{"compound": "TiN", "space_group": "Fm-3m", "system": "P migration by the interstitial mechanism, at rest P takes a site of N and pushes that atom out, at the highest saddle for diffusion in three dimensions, P next to 2 N and 2 Ti", "method": "r²SCAN", "shortest P-N distance [Å]": 1.77, "shortest P-Ti distance [Å]": 2.11, "distance of P from the nearest ideal N site [Å]": 1.50, "length of P's hop [Å]": 1.49}
{"compound": "HfN (hafnium nitride)", "space_group": "Fm-3m", "system": "P interstitial migration, at rest P takes a site of N and pushes that atom out, at the highest saddle for diffusion in three dimensions, P next to 2 N and 2 Hf", "method": "r²SCAN", "shortest P-N distance [Å]": 1.89, "shortest P-Hf distance [Å]": 2.21, "distance of P from the nearest ideal N site [Å]": 1.59, "length of P's hop [Å]": 3.32}